DFT-HSE06 predicts that Cu at an interstitial site next to a substitutional C impurity (Cu(i)–C(Si)) in diamond cubic Si (net magnetization 0 μB (q = +1), 1 μB (q = 0)) (remark: one charge is never the lowest (negative U); the pair isn't bound at some charges; such barriers missed their lab check, and real ones can be far lower) has a Marcus capture barrier (electron capture at charge +1) of 0.11 eV.

HISS gives a native O interstitial (O(i)) in baddeleyite-type HfO2 (net magnetization 1 μB (q = -1), 0 μB (q = -2)) (remark: one charge is never the lowest (negative U); the host also self-traps holes; such barriers missed their lab check, and real ones can be far lower) a Marcus capture barrier (hole capture at charge -2) of 0.07 eV.